First-principles data

| compound | space group | theory | remark | magnetic moment [μB per atom] |
|---|---|---|---|---|
| CsPb26Se26Br | R3m | HSEsol | - | 0.00 |
| V4BaC4 | Cmcm | r²SCAN | - | 0.00 |
| GeO5S | C2/c | r²SCAN | - | 0.00 |
| LaSc2GaN4 | I-42m | r²SCAN | - | 0.00 |
| W4K4O13 | P4/mmm | r²SCAN | - | 0.00 |
| GaF3 | Pm-3m | r²SCAN | - | 0.00 |
| Ni4GeAs3 | P6_3/mmc | r2SCAN+rVV10 | - | 0.00 |
| InRa2Sb2F | P4_2/mcm | r²SCAN | - | 0.00 |
| Rh2HfGa | I4/mmm | r²SCAN | - | 0.00 |
| MnO3Cl | Cmc2_1 | HSE06+D3 | - | 0.00 |
| Hf10SnO21 | P-1 | GGA-PBEsol | - | 0.00 |
| Co8Nd8CsSi8 | Cmmm | r2SCAN+rVV10 | 4f moments left out | 0.00 |
| Ni2Ir3Ga3 | P4/mmm | r²SCAN | - | 0.00 |
| AuCu6O8 | P2/m | r²SCAN | the magnetic order is undecided | 0.00 |
| VMg2O3 | Immm | HSE | - | 0.00 |
| PdRbCsGe2 | P4_2/mcm | r2SCAN+rVV10 | - | 0.00 |
| VSi3 | Cmcm | r²SCAN | - | 0.00 |
| BiTe | R-3m | r²SCAN | - | 0.00 |
| La12Ba | P-3 | r2SCAN+rVV10 | - | 0.01 |
| Be24Zn7GeTe32 | P-42m | r2SCANh | - | 0.00 |
| Pd4YLaBa2 | Pmm2 | r²SCAN | - | 0.00 |
| BiAc3Se3 | R3c | r²SCAN | - | 0.00 |
| TaBa2SbP2 | Pnma | r2SCAN+rVV10 | - | 0.00 |
| TiHf3N | C2/m | r²SCAN | - | 0.00 |